First-principles data

* monoclinic ZrO2 (P2_1/c, No. 14), C(O) defect, charge +2, spin 1, on the O site with 3 Zr at a mean 2.09 Å, about C1 symmetry, nucleus: Zr with 6 O at 2.09 to 2.26 Å and 1 C at 2.37 Å, 2.37 Å from the atom with the most spin: DD-PBE0 on HSE06 geometries (remark: this charge is never the stable one; the ground state is unsure) quadrupole coupling eQVzz/h of ⁹¹Zr -35.9 MHz, net spin on the atom (in its Voronoi cell) 0.082 electrons
* HfZrO4 (Pc, No. 7), Al(Hf)–V(O) center, polar orthorhombic phase, Hf and Zr in alternate (001) planes, charge +2, spin 1/2, on the O site with 2 Hf and 2 Zr at a mean 2.19 Å, about C1 symmetry, nucleus: Zr with 7 O at 2.01 to 2.36 Å, 2.36 Å from the atom with the most spin: HSE06 quadrupole coupling eQVzz/h of ⁹¹Zr -47.0 MHz, field-gradient asymmetry η 0.49, net spin on the atom (in its Voronoi cell) -0.006 electrons, net s spin on the atom (in its PAW sphere) -0.001 electrons, net d spin on the atom (in its PAW sphere) -0.004 electrons